DFT results

| Compound | Symmetry | Method | Average DOS within approximately ±0.2 eV of the Fermi level [states/eV per atom] |
|---|---|---|---|
| MgCu5 | P-62m, no. 189 | HSEsol | 0.241 |